Computed values

With r2SCAN+rVV10, we obtain for Ba5GaBr5 (C2/m) an ωp of 0.84 eV, an RMS Fermi velocity of 2.33 ×10⁵ m/s, a ρλ of 171 ×10⁻¹⁶ Ω m², a minimum plasma energy ħω_p of 0.80 eV, an ωp,max of 0.88 eV and a resistivity–mean free path product along the best axis of 160 ×10⁻¹⁶ Ω m².

With r2SCAN, we obtain for Ga2PtLa (Cmcm) a hyperbolic bandwidth of 0.00 eV and an average interband ε₂ between 800 and 2500 nm of 39.

With r2SCAN+U, we obtain for CoP4O11 (cobalt ultraphosphate) (P2_1/c) a site-averaged Co spin moment (incl. induced contributions) of 3 Bohr magnetons.

Calculations on Pt3Ir2Rh3 (Immm) with r2SCAN yield an interband ε2 at 3 eV of 14 and an interband ε2 at 5 eV of 4.2.

Calculations on MgAl2O4 (P3m1) with HSE06 yield a calculated lowest direct bandgap of 6.68 eV and a calculated Eg^SOC of 6.67 eV.

Calculations on RhAgLi2F8 (Cmmm) with r2SCAN yield a mean atomic volume of 11.9 A^3/atom.

Calculations on Ga2SrP2 (P6_3/mmc) with r2SCAN yield an energy separation ΔE to the next valence band of 1.35 eV.

With r2SCAN, we obtain for SrZnPuO5 (C2/c) a nearest-neighbour Zn–O distance of 1.93 Å, a nearest-neighbour Pu–O distance of 1.97 Å and a nearest-neighbour Sr–O distance of 2.45 Å.

Calculations on C20H17ClN2O4 (P1) with r2SCAN+rVV10 yield an average atomic basin volume of carbon from Bader analysis of 10.6 Å³, an average atomic basin volume of hydrogen from Bader analysis of 5.9 Å³, an average atomic basin volume of oxygen from Bader analysis of 17.5 Å³, an average atomic basin volume of nitrogen from Bader analysis of 12.0 Å³ and an average atomic basin volume of chlorine from Bader analysis of 5.5 Å³.

Calculations on KRb3Cs2H6 (C2/m) with r2SCAN+rVV10 yield an energy separation ΔE to the next valence band of 0.07 eV.

Calculations on ScAuO3 (Cmmm) with r2SCAN with spin–orbit coupling yield a spin-splitting energy ΔE (VB) of 0.00 meV, a spin-splitting parameter α of the valence band of 0.00 eV Å, a magnitude of the conduction-band spin splitting of 0.00 meV and a spin-splitting strength α in the conduction band of 0.00 eV Å.

With r2SCAN, we obtain for Al2HgLi8 (R-3m) an average Li Bader charge of 0.84 e, an average Hg Bader charge of -2.36 e and an average Al Bader charge of -2.18 e.

Calculations on Co3NbP4O16 (Pm) with r2SCAN+U yield a mean atomic volume of 11.9 A^3/atom.

With r2SCAN+rVV10, we obtain for BiAgO2 (P2_1/m) a number of electrons in occupied 4d states per Ag atom of 9.7, an occupied Ag 4d band centre relative to the VBM of -2.78 eV, a number of electrons in occupied 6s states per Bi atom of 1.7, an occupied Bi 6s band centre relative to the VBM of -8.72 eV, a number of electrons in occupied 6p states per Bi atom of 1.5 and an occupied Bi 6p band centre relative to the VBM of -3.84 eV.

Calculations on Os5Sc2B4 (Pbam) with r2SCAN yield a calculated energy gap of 0.00 eV.

Calculations on Sn2InCsF8 (P-1) with r2SCAN yield an electron effective mass at 20° from [1−10] of 0.46 mₑ, an electron effective mass at 24° from [11−1] of 0.82 mₑ and an electron effective mass at 6° from [111] of 3.6 mₑ.

With r2SCAN+U, we obtain for ScNi2Na3O6 (C2/m) a nearest-neighbour Ni–O distance of 1.93 Å, a nearest-neighbour Sc–O distance of 2.06 Å and a nearest-neighbour Na–O distance of 2.26 Å.

Calculations on Ag3PtMg4 (P4/mmm) with r2SCAN yield a calculated Eg^SOC of 0.00 eV.

Calculations on GaIrFeV (F-43m) with r2SCAN yield an unscreened plasma energy of the conduction electrons of 2.63 eV, a first (lowest) plasmon energy of 20.10 eV, a percentage of solar radiation absorbed by an opaque slab of 43 %, a visible light transmission (VLT) through a 10 nm film of 19 % and an average interband ε₂ between 800 and 2500 nm of 40.

Calculations on Ag2BaSiTe2Se2 (C2) with r2SCAN+rVV10 yield an E_hull of 47 meV per atom, a cohesive energy of 3.73 eV atom⁻¹, a mass density of 5.79 g/cm^3 and an energy of formation including the spin-orbit interaction of -0.747 eV atom⁻¹.

Calculations on K7O2BrCl2 (I4/mmm) with r2SCAN+rVV10 shifted to the HSE06 gap yield a refractive index at 589 nm (E ⊥ c) of 1.65 and a refractive index at 589 nm for light polarized along c of 1.66.

Calculations on Sn4Pd3Rh (Pm) with r2SCAN yield a nearest-neighbour Rh–Sn distance of 2.62 Å and a nearest-neighbour Pd–Sn distance of 2.64 Å.

With HSE06, we obtain for RuZnLa2O6 (R-3) a calculated lowest direct bandgap of 2.08 eV.

Calculations on MnLaSi2 (Cmcm) with r2SCAN yield a formation energy of -0.66 eV atom⁻¹.